## GeSSe (space group P3m1), sheet, 1 ML
PBE+D3 results
remark: doubtful: the gap is so narrow that the bands may be crossed or inverted
computed direct gap E_g,dir: 0.709 eV

## C14 ZrOs₂, hafnium incorporated on the zirconium sublattice, substituted fraction x = 1/12
rev-vdW-DF2 results
remark: doubtful: it includes the strain energy of another functional's geometry
substitution energy E_sub: -0.05 eV

## Hg₅Se₄Te(100) surface (space group I4̄m2), 8.8 Å thin film
HSE06 hybrid DFT results
electron affinity χ: 4.44 eV

## In₅GaAlN₇ (space group R3m), neutral aluminum on the indium site (site 3 of 5), 42-site supercell
DFT (PBE) results
mean outward NN displacement Δr around the defect: -0.214 Å
largest displacement magnitude among host-lattice atoms: 0.249 Å

## Cd₄SSeTe₂(112̄0) surface (space group R3m), 6.6 Å thin film
r2SCAN meta-GGA results
computed direct gap E_g,dir: 1.876 eV

## Hf₂CN(101̄0) surface (space group P3̄m1), 8.2 Å thin film
r²SCAN+SOC results
E_vac − E_F: 3.49 eV

## La₂AlGaO₆ (space group R3̄)
MS2 results
computed electronic band gap: 4.66 eV

## WMoO6 (space group Pm), sheet, 1 layer
HSE06@PBE results
remark: doubtful
electron affinity χ: 7.06 eV

## calcium carbodiimide (CaCN₂) (space group R3̄m)
mBJ results
computed largest spacing between adjacent energy levels near the Fermi level: 5.221 eV
computed E_LUMO − E_HOMO: 5.221 eV

## SnSi₅ (space group P3m1)
r2SCAN meta-GGA results
remark: doubtful: the gap is so narrow that the bands may be inverted
m_e*: 0.29 m0

## CsCl-type HfOs
r2SCAN meta-GGA results
remark: doubtful: it includes the strain energy of another functional's geometry
ΔE_f: -0.76 eV atom⁻¹
experiment: formation enthalpy -93.4 kJ/mol

## PtSTe (space group P3m1), chlorine incorporated on the tellurium sublattice, substituted fraction x = 1/9
DFT (PBEsol) results
a-axis lattice constant: 3.806 Å
c-axis length: 4.822 Å
avg. dopant–NN distance (3 neighbors): 2.518 Å
volume change per atom: -0.075 %

## Zr2N2ClBr (space group R3m)
PET-OMat-S+D3(BJ) (machine-learned potential) results
bulk modulus B: 51 GPa

## HfSnS₂Se₂ (space group Pm)
DFT (PBE) results
remark: doubtful: it includes the strain energy of another functional's geometry
ΔE_f: -0.85 eV atom⁻¹

## diamond-cubic Ge (space group Fd-3m), (111) surface, 9.8 Å film, hydrogen-capped
DFT (PBEsol) results
computed electronic band gap: 0.45 eV

## MgZnO₂ (space group P4/mmm)
DFT-LDA results
computed electronic band gap: 1.60 eV
experiment: Mg0.5Zn0.5O (alloy): band gap 4.5 eV (film, metastable solid solution)

## LiAlNi₄Se₈ (space group I4̄m2), neutral selenium vacancy (next to 1 Al and 3 Ni), relative to the pure elements, supercell of 28 atoms
DFT (PBEsol) results
energy of formation: 1.46 eV

## LiTa2S4 (space group P-3m1)
PBE+D3(BJ) results
ΔE_f: -1.36 eV atom⁻¹

## CaGa2C2 (space group P2/m), (110) surface, 10.2 Å film
DFT (PBE) results
average nearest-neighbor distance: 2.055 Å
film thickness measured between the outermost atomic centers: 8.650 Å
smallest interatomic separation: 1.373 Å

## InGa₂AlO₆ (space group Cm)
DFT-LDA results
remark: doubtful
orientationally averaged effective hole mass (harmonic average): 3.785 m0

## YScInN₃ (space group P3m1), neutral yttrium vacancy, 24-site supercell
DFT (PBEsol) results
computed largest spacing between adjacent energy levels near the Fermi level: 1.488 eV
computed E_LUMO − E_HOMO: 0.000 eV

## AgCuIn₄(100) surface (space group I422), 6.8 Å thin film
AM05 results
remark: doubtful: it includes the strain energy of another functional's geometry
E_surf: 0.68 J/m²

## SnGe3Si2N8 (space group Pm)
PBE+D3(BJ) results
computed largest spacing between adjacent energy levels near the Fermi level: 2.168 eV
computed E_LUMO − E_HOMO: 2.168 eV

## PbBrI (space group P3m1)
rev-vdW-DF2 results
computed electronic band gap: 2.28 eV